Computed values

Task: estimate the r2SCAN+U result for Ba3VO5 (I4/mcm) (remark: the magnetic order is undecided).
Answer: net magnetic moment μ 0.00 μB/atom

Q: What does r2SCAN+rVV10 give for CaMg3ZnO5 (R3m)?
A: The K_0 is 160 GPa.

Task: estimate the r2SCAN+rVV10 result for SrSeO3 (Pnma).
Answer: net magnetic moment μ 0.00 μB/atom

Q: What does r2SCAN+U give for Ba12CoMo11O48 (C2) (remark: the magnetic order is undecided)?
A: The net magnetic moment μ is 0.01 μB/atom.

Task: estimate the DD-r2SCANH with spin-orbit coupling result for NaScZr2S6 (P-31m).
Answer: theoretical band gap E_g 2.46 eV

Q: What does r²SCAN give for the (100) PbSi9O20 surface (I-4)?
A: The E_surf is 1.75 J/m².

Q: What does HSE06 give for LiAl2SbTe2 (I-4m2)?
A: The theoretical smallest direct gap is 1.96 eV and the theoretical band-gap energy (incl. SOC) is 1.72 eV.

Q: What does HSE06 give for Mg3ZnO4 (R-3m)?
A: The theoretical smallest direct gap is 5.29 eV.

Q: What does r²SCAN give for CdP2H (P2_1/c)?
A: The volumetric mass density is 3.76 g/cm³, the E_compound − E_competing phases is 43 meV per atom and the crystal binding energy relative to isolated atoms is 2.65 eV per atom.

Task: estimate the r²SCAN result for Ca2La2MgC9 (Pn-3m).
Answer: net magnetic moment μ 0.00 μB/atom

Task: estimate the HSE06 with spin-orbit coupling where it matters, over all directions result for GaVO4 (I-4).
Answer: m_e* 1.99 mₑ

Task: estimate the r2SCAN+rVV10 result for Ba3Ga2C12 (P-6m2).
Answer: shear modulus 74 GPa and modulus of elasticity in tension 183 GPa